When an ultrathin sheet of monoclinic Ga6Se5S in Cm (layer number N = 1) is calculated with HISS, the calculated Eg is 3.3 eV.
When Cl substituting for O (site 4 of 6) in Ca2LaRuO6 in Pc (1 in 24) is calculated with hybrid DFT (HSE06) (remark: not the ground state), the calculated highest occupied to lowest unoccupied eigenvalue gap is 1.215 eV, the net spin magnetization integrated over the cell is 11 μB and the largest single-site spin moment (m_max) is 1.889 μB.
When F substituting for O (4-fold site) in Na2SiTeO6 in R3 (1 in 24) is calculated with DFT (PBEsol), the calculated highest occupied to lowest unoccupied eigenvalue gap is 0.252 eV.
When the (100) surface of HfNb2Si2 in P4/mbm (3.4 Å film) is calculated with DFT (r2SCAN), the mean NN distance is 2.610 Å, the vertical distance between the film's topmost and bottommost nuclei is 2.007 Å and the shortest nearest-neighbor distance is 2.494 Å.
We ran DFT (PBEsol) on a (110)-oriented surface of tetragonal silver aluminum oxide (AgAlO2) in I-42d (thickness t = 8.7 Å) and found that its surface energy is 1.4 J/m^2.
We ran PBEsol+DMFT on Co5Pt6Cu in Cmmm and found that its maximum dynamically screened moment of a d shell in the paramagnetic state is 1.316 μB, its largest instantaneous d-shell moment m_inst is 1.810 μB and its mass enhancement m*/m is 2.797.
We ran HISS on the neutral gold vacancy (site 1 of 4) in triclinic Pd2Au8Al intermetallic in P-1 (33-site supercell) and found that its DOS within ~0.4 eV of EF is 0.266 states/eV per atom.
When a rhenium atom occupying a zirconium lattice site (4-fold site) in tetragonal Zr3GeO8 in I-42m (substituted fraction x = 1/12) is calculated with HLE17, the net spin magnetization integrated over the cell is 1 μB and the largest single-site spin moment (m_max) is 0.776 μB.
We ran DFT (r2SCAN) on tetragonal ordered In0.25Ga0.25Al0.5P in I-42m and found that its lattice parameter a is 5.585 Å and its c lattice constant is 11.10 Å.
When the (001) surface of WRh3 in Pmmn (14.2 Å film) is calculated with r2SCAN+D3(BJ)+SOC, the DOS within ~0.2 eV of EF is 0.969 states/eV per atom.
We ran rMS-RPBEl on a cobalt atom occupying a molybdenum lattice site (12-fold site) in tetragonal molybdenum boride (Mo3B2) in P4/mbm (substituted fraction x = 1/18) (remark: doubtful: it includes the strain energy of another functional's geometry) and found that its substitutional energy is -0.1 eV.
When Ti substituting for Nb (14-fold site) in Nb3N in Pnma (1 in 24) is calculated with DFT (PBEsol), the substitutional energy is -0.3 eV.
When hexagonal indium gallium aluminum nitride (InGaAlN3) in P63mc is calculated with DFT (r2SCAN), the lattice parameter a is 3.266 Å and the c lattice constant is 16.10 Å.
We ran DFT (LDA) on a lead atom occupying a cobalt lattice site in cubic VCo3 intermetallic in Pm-3m (substituted fraction x = 1/24) and found that its DOS within ~0.4 eV of EF is 0.999 states/eV per atom.
We ran rev-vdW-DF2 on Pb substituting for In (6-fold site) in a sheet of In3Se4 (1 in 12) and found that its DOS within ~0.4 eV of EF is 0.191 states/eV per atom.
We ran BLYP on a lead atom occupying an arsenic lattice site in lautite (CuAsS) (substituted fraction x = 1/16) and found that its DOS within ~0.4 eV of EF is 0.150 states/eV per atom.
We ran DFT (PBEsol) on orthorhombic Hf3PAs in Cmcm and found that its ΔEf is -0.9 eV per atom.
We ran hybrid DFT (HSE06) on a (001)-oriented surface of monoclinic potassium iridium oxide (K2IrO4) in C2/m (thickness t = 5.8 Å) and found that its calculated Eg is 1.4 eV.
When a silicon atom occupying a tin lattice site in tetragonal copper zinc tin sulfide (Cu2ZnSnS4) in I-4 (substituted fraction x = 1/5) is calculated with r2SCAN+D3(BJ), the calculated widest gap in the density of states around EF is 0.658 eV and the calculated highest occupied to lowest unoccupied eigenvalue gap is 0.658 eV.
When a platinum atom occupying a molybdenum lattice site in scheelite-type CaMoO4 (substituted fraction x = 1/4) is calculated with DFT (r2SCAN), the c lattice constant is 11.26 Å, the average bond length at the dopant site (4 nearest neighbors) is 1.880 Å and the per-atom volume change ΔV/V0 is -1.155 %.
When a (010)-oriented surface of monoclinic rubidium mercury oxide (Rb4Hg2O) in C2/m (thickness t = 8.5 Å) is calculated with r2SCAN+D3(BJ)-ATM (remark: doubtful: the cells may differ in a second way, such as a distortion that only some of them made, so their differences needn't come from the stated change), the calculated Eg is 0.2 eV.
When Ge substituting for N in Zr2N2Se in P63/mmc (1 in 16) is calculated with BLYP (remark: doubtful: it includes the strain energy of another functional's geometry), the substitutional energy is 6.3 eV.
When a mercury atom occupying a gold lattice site in hexagonal Pd3Au2In3 intermetallic in P63/mcm (substituted fraction x = 1/8) is calculated with DFT (PBEsol), the substitutional energy is 0.1 eV.
When orthorhombic ordered Ta0.5Nb0.5Au(010) in Cmm2 (thickness t = 8.4 Å) is calculated with DFT (PBEsol), the work function is 4.7 eV.